Calculated properties

PBE0-D3(BJ) on r2SCAN+rVV10 geometries predicts that the reaction Si-O + HBr → Si-Br + H-O of one molecule with one Si-O bond in Hf2Si2O5N2 in the amorphous state (at one 1.6 Å bond picked for a low transition state and for a low product, with the attacked Si bonded to 3 O and 1 N, and the leaving O to 1 Si and 1 Hf at an angle of 137° to the bond) (remark: a learned potential made the glass; the highest of 2 saddles; the attacked bond doesn't fully break) has a calculated gap of the cell at Γ (at the transition state) of 4.96 eV.
PBE0-D3(BJ) on r2SCAN+rVV10 geometries gives the reaction Y-O + HBr → Y-Br + H-O of one molecule with one Y-O bond in Y2O3 in the amorphous state (for one 2.21 Å Y–O linkage taken as typical, its attacked Y having 6 bonds to O and its outgoing O bridging 4 Y at 100°, 104° and 123° to the linkage) (remark: a learned potential made the glass; the molecule falls apart with no barrier; the attacked bond doesn't fully break) a calculated gap of the cell at Γ (in the product) of 5.77 eV.
PBE0-D3(BJ) on r2SCAN+rVV10 geometries predicts that the reaction Sn-O + H2 → Sn-H + H-O of one molecule with one Sn-O bond in ZnSnO3 in the amorphous state (one typical site with d(Sn–O) = 2.18 Å, CN(attacked Sn) = 6 O, CN(leaving O) = 1 Zn + 2 Sn, angles at O = 96° and 118° to this bond) (remark: a learned potential made the glass) has a calculated gap of the cell at Γ (before the molecule comes) of 3.16 eV.
PBE0-D3(BJ) on r2SCAN+rVV10 geometries gives the reaction La-O + H2 → La-H + H-O of one molecule with one La-O bond in La2O3 in the amorphous state (local geometry of one site picked for low-energy transition and final states: 2.39 Å bond from the attacked La (6 O ligands) to the leaving O (bound to 3 La, angles to the bond 105° and 106°)) (remark: a learned potential made the glass) a calculated gap of the cell at Γ (before the molecule comes) of 5.65 eV and a calculated gap of the cell at Γ (with the molecule beside it, before it reacts) of 5.70 eV.
PBE0-D3(BJ) on r2SCAN+rVV10 geometries predicts that the reaction In-O + H2 → In-H + H-O of one molecule with one In-O bond in amorphous InGaZnO4 (at one 2.09 Å bond picked for a low transition state, with the attacked In bonded to 5 O, and the leaving O to 1 Zn and 2 In at angles of 93° and 132° to the bond) (remark: a learned potential made the glass) has a calculated gap of the cell at Γ (before the molecule comes) of 3.42 eV and a calculated gap of the cell at Γ (with the molecule beside it, before it reacts) of 3.38 eV.
PBE0-D3(BJ) on r2SCAN+rVV10 geometries predicts that the reaction Ge-Se + H2O → Ge-OH + H-Se of one molecule with one Ge-Se bond in GeSe2 in the amorphous state (at a typical Ge–Se–Ge linkage of 78°, breaking bond 2.39 Å, target Ge bonded to 4 Se, leaving Se to 2 Ge) (remark: a learned potential made the glass; the highest of 2 saddles) has a calculated gap of the cell at Γ (at the transition state) of 2.34 eV.
PBE0-D3(BJ) on r2SCAN+rVV10 geometries predicts that the reaction Si-O + H2 → Si-H + H-O of one molecule with one Si-O bond in a-SiO_x with x = 1.75 (simulation cell: Si40O70) (at a typical Si–O–Si linkage of 125°, breaking bond 1.62 Å, target Si bonded to 4 O, leaving O to 2 Si) (remark: the glass is a bond-switching model) has a calculated gap of the cell at Γ (before the molecule comes) of 6.75 eV, a calculated gap of the cell at Γ (with the molecule beside it, before it reacts) of 6.73 eV, a calculated gap of the cell at Γ (at the transition state) of 6.66 eV and a calculated gap of the cell at Γ (in the product) of 6.69 eV.
PBE0-D3(BJ) on r2SCAN+rVV10 geometries gives the reaction Ta-N + H2S → Ta-SH + H-N of one molecule with one Ta-N bond in amorphous Ta3N5 (at one 2.06 Å bond picked for a low transition state, with the attacked Ta bonded to 6 N, and the leaving N to 3 Ta at angles of 100° and 144° to the bond) (remark: a learned potential made the glass; the molecule falls apart with no barrier; the search may have missed a lower form) a calculated gap of the cell at Γ (in the product) of 2.63 eV.
PBE0-D3(BJ) on r2SCAN+rVV10 geometries predicts that the reaction Ti-O + HCl → Ti-Cl + H-O of one molecule with one Ti-O bond in SrTiO3 in the amorphous state (at a single typical bond 2.12 Å long, where the attacked titanium has 5 Ti–O bonds and the leaving oxygen has 2 O–Ti and 2 O–Sr bonds, the reacting one at 97°, 100° and 134° to the others) (remark: a learned potential made the glass; the molecule falls apart with no barrier) has a calculated gap of the cell at Γ (in the product) of 5.44 eV.
PBE0-D3(BJ) on r2SCAN+rVV10 geometries gives the reaction Al-O + HCl → Al-Cl + H-O of one molecule with one Al-O bond in LaAlO3 in the amorphous state (at a representative 1.76 Å Al–O bond, with the attacked Al coordinated by 4 O, and the leaving O by 2 Al and 1 La at 120° and 134° to that bond) (remark: a learned potential made the glass) a calculated gap of the cell at Γ (before the molecule comes) of 5.87 eV.
PBE0-D3(BJ) on r2SCAN+rVV10 geometries predicts that the reaction B-N + HBr → B-Br + H-N of one molecule with one B-N bond in H-containing amorphous SiBCN (8 at.% H, simulated as Si28B24N54C8H10) (one site selected for a low TS, d(B–N) = 1.46 Å, neighbors: 2 N + 1 C (attacked B), 1 B + 2 Si (leaving N), angles to the bond at N = 109°, 114°) (remark: the glass is a bond-switching model; this glass's gap and easiest reactions may be those of defects) has a calculated gap of the cell at Γ (before the molecule comes) of 4.09 eV.
PBE0-D3(BJ) on r2SCAN+rVV10 geometries predicts that the reaction Al-O + H2 → Al-H + H-O of one molecule with one Al-O bond in HfAl2O5 in the amorphous state (one site selected for a low-lying product, d(Al–O) = 1.73 Å, ∠Al–O–Al = 116° and 125° involving this bond, attacked Al with 4 O neighbors, leaving O with 3 Al) (remark: a learned potential made the glass; the attacked bond doesn't fully break) has a calculated gap of the cell at Γ (at the transition state) of 6.17 eV and a calculated gap of the cell at Γ (in the product) of 6.15 eV.
PBE0-D3(BJ) on r2SCAN+rVV10 geometries gives the reaction C=C + HCl → C(Cl)-CH of one molecule with one C=C bond in C96H54 model of a-C:H at 36 at% H (at one 1.37 Å bond picked for a low product, with the attacked C bonded to 1 H and 2 C, and the double bond's other C to 3 C at angles of 108° and 127° to the bond) (remark: the glass is a bond-switching model) a calculated gap of the cell at Γ (before the molecule comes) of 3.67 eV and a calculated gap of the cell at Γ (in the product) of 3.60 eV.
PBE0-D3(BJ) on r2SCAN+rVV10 geometries predicts that the reaction P-O + CH3OH → P-OCH3 + H-O of one molecule with one P-O bond in phosphosilicate glass with one P to eight Si (modelled as Si32P4O74) (at one 1.59 Å bond picked for a low transition state, with the attacked P bonded to 4 O, and the leaving O to 1 P and 1 Si at an angle of 136° to the bond) (remark: the glass is a bond-switching model; the highest of 2 saddles; the H passes by way of another atom; a higher saddle may lie on the way) has a calculated gap of the cell at Γ (at the transition state) of 6.70 eV.
r2SCAN+rVV10 predicts that the reaction Hf-O + H2S → Hf-SH + H-O of one molecule with one Hf-O bond in HfSiO4 in the amorphous state (representative scissile bond of 2.02 Å, attacked Hf center 6-fold coordinated by O, departing O 3-fold by Hf, angled 113° and 147° from that bond) (remark: a learned potential made the glass) has a calculated gap of the cell at Γ (before the molecule comes) of 4.76 eV and a calculated gap of the cell at Γ (with the molecule beside it, before it reacts) of 4.63 eV.
PBE0-D3(BJ) on r2SCAN+rVV10 geometries predicts that the reaction Mg-O + NH3 → Mg-NH2 + H-O of one molecule with one Mg-O bond in amorphous CaMgSi2O6 (at one 1.96 Å bond picked as typical, with the attacked Mg bonded to 4 O, and the leaving O to 1 Si, 1 Mg and 1 Ca at angles of 104° and 127° to the bond) (remark: a learned potential made the glass; the attacked bond doesn't fully break) has a calculated gap of the cell at Γ (at the transition state) of 6.10 eV and a calculated gap of the cell at Γ (in the product) of 5.68 eV.